First-principles data

Calculations on a Zn atom (bonded to 4 O; 2.47 Å from the defect) at interstitial H (charge +1; as a hydroxyl; nearest metals Zn at 2.5 Å, Zn at 2.6 Å, Zn at 2.6 Å, In at 2.7 Å and In at 3.2 Å) in reduced-density amorphous InGaZnO4 (ρ = 5.24 g cm⁻³) with LAK on r²SCAN geometries (remark: such values missed their lab check; a learned potential made the glass; includes a lasting rearrangement of the glass) yield a ⁶⁷Zn NQCC (C_Q) of 18.6 MHz.